Calculated properties

We ran HISS on Cd2HgSTe2 [I-4m2] and found that its calculated width of the largest electronic gap close to EF is 1.138 eV and its calculated occupied-unoccupied gap is 1.138 eV.